According to HSE06, Ga3AlSbAs3 (P3m1) (remark: doubtful: the gap is so narrow that the bands may be inverted) has a me* of 0.06 m_0.

According to HSE06, MgPt6Cu (Fm-3m) has a bulk modulus B0 of 221 GPa.

According to r2SCAN+SOC, MgZn4Se2Te3 (R3m) (+2% uniaxial strain along [1-100], other dimensions held) has a computed bandgap energy of 0.81 eV.

According to HISS, VTe2 (vanadium ditelluride) (P-3m1, trigonal) (+3.6% shear strain between [1-100] and [0001]) has a net magnetization of 0.55 μ_B/atom.

According to r²SCAN, NiSnO3 (nickel stannate) (R3c, rhombohedral) (remark: not the ground state) has a ΔEf of -1.56 eV atom⁻¹.

According to rVV10, ordered NbS0.75Se1.25 (P3m1, trigonal) (+1.2% uniaxial strain along [1-100]) has a volume of 22.1 Å3/atom.

At the LDA level, K4OBrI (I4mm, tetragonal) (remark: doubtful) shows a ⟨ε∞⟩ of 2.968 and a directionally averaged long-wavelength refractive index of 1.723.

At the PET-OMat-S (machine-learned potential) level, ordered Cd0.25Hg0.75HBr (P1, triclinic) shows a highest Gamma-point phonon wavenumber of the calculated cell of 4314 cm-1.

According to LDA, the calcium magnesium nitride Ca2MgN2 (Cc, monoclinic) has a ΔEf of -0.96 eV atom⁻¹.

According to PBEsol+D3(BJ), ceria (CeO2) (Fm-3m, cubic) (+1% biaxial strain in the (111) plane) has a strain energy of 2.058 meV/atom and a direction-averaged in-plane stress σip (positive for tension) of 2.589 GPa.

At the GGA-PBEsol level, ordered Ba0.5Sr0.5CaOS (P3m1, trigonal) (remark: without LO-TO splitting) shows a highest optical phonon frequency at Γ of 549 cm-1.

According to PET-MAD-S 1.6 (machine-learned potential), Sr3Ca5N4F4 (Cm) has a ΔEf of -2.19 eV atom⁻¹.

At the GGA-PBEsol level, ordered Cd0.25Hg0.25Zn0.5S (Cm, monoclinic) (-0.75% uniaxial strain along [010]) shows a strain energy of 0.252 meV/atom and a uniaxial stress σ (positive in tension) of -0.489 GPa.

At the r2SCAN+D3(BJ)-ATM level, ordered Ba0.5Sr0.5HfO3 (R3, rhombohedral) shows a ⟨ε∞⟩ of 3.741, a directionally averaged long-wavelength refractive index of 1.934 and a birefringence n∥ − n⊥ relative to the optic axis of -0.078.

At the optB88-vdW level, ordered Ba0.375Sr0.625Sn2 (Pm, monoclinic) (remark: doubtful: it includes the strain energy of another functional's geometry) shows a ΔEf of -0.46 eV atom⁻¹.

According to HSE06, K3Br2ClF6 (C2/m, monoclinic) has a computed bandgap energy of 4.62 eV.

At the r²SCAN level, the Ca-Mg-Au compound CaMgAu2 (P4/mmm, tetragonal) (+1.2% shear strain between [100] and [001]) (remark: without LO-TO splitting) shows a highest optical phonon frequency at Γ of 242 cm-1.

At the GGA-PBEsol level, the barium magnesium sulfide BaMg2S3 (Immm, orthorhombic) shows a lowest zone-center optical phonon frequency (negative if imaginary) of 70.99 cm-1.

According to LDA, Li2ZrO3 (Cmmm) has a volume of 10.4 Å3/atom.

According to rigid-ion Morse (force field), ordered Sr0.5Ca0.5O (R-3m, rhombohedral) has a volume of 15.2 Å3/atom.

According to r2SCAN+D3(BJ), ordered Zr0.5Ti0.5Se2 (P2/m, monoclinic) has a lowest zone-center optical phonon frequency (negative if imaginary) of 26.81 cm-1.

According to GGA-PBEsol, the Li-Ag-Cu compound Li5AgCu4 (Cmmm, orthorhombic) (-2.25% uniaxial strain along [100]) has a DOS near EF (about ±0.2 eV) of 0.313 states/eV per atom.

According to GW (G₀W₀@r2SCAN), zincblende beryllium sulfide (F-43m, cubic) (-1% biaxial strain in the (111) plane) has a computed smallest direct gap of 7.419 eV.

At the r²SCAN level, YTiSb (P4/nmm) shows a resistivity ρ at 300 K of 44.8 micro-ohm cm.